1. Cl₄MgMn (space group P2/c), double counting: following, kelvin: 600: PBEsol+DMFT at 600 K average long-lived magnetic moment of the Mn atoms from DMFT 4.9 μ_B
2. Cl₄Li₂Mn (space group Imma), double counting: following, kelvin: 600: PBEsol+DMFT at 600 K average long-lived magnetic moment of the Mn atoms from DMFT 4.9 μ_B
3. CaCl₆Mn₂ (space group C2/m), double counting: following, kelvin: 600: PBEsol+DMFT at 600 K average long-lived magnetic moment of the Mn atoms from DMFT 4.9 μ_B